Computed values

C13H17NO4 (P-1); r²SCAN+rVV10; Bader partial charge averaged over C sites 0.37 e; Bader partial charge averaged over H sites 0.08 e; Bader partial charge averaged over O sites -1.21 e; Bader partial charge averaged over N sites -1.29 e
La4 Ni1 Zn1 (F-43m); r²SCAN; Bader partial charge averaged over La sites 0.67 e; Bader partial charge averaged over Ni sites -1.62 e; Bader partial charge averaged over Zn sites -1.04 e